First-principles data

| compound | case | functional | remark | theoretical mean energy of the Sb p level in the gap (above the valence band edge) [eV] | theoretical bottom of the Sb p level in the gap (above the valence band edge) [eV] | theoretical top of the Sb p level in the gap (above the valence band edge) [eV] | occupation of the in-gap Sb p state [%] | share on Sb of the Sb p level in the gap [%] |
|---|---|---|---|---|---|---|---|---|
| cubic SiC (3C, F-43m) with 3.7% of the carbon atoms replaced by antimony (1.8×10²¹ cm⁻³) | periodic array of neutral dopants, at the undoped r2SCAN lattice, no spin-orbit coupling | LAK on r²SCAN geometries | not checked against measurements; the valence band edge is ill-defined | 0.39 | -0.06 | 0.78 | 100 | 33 |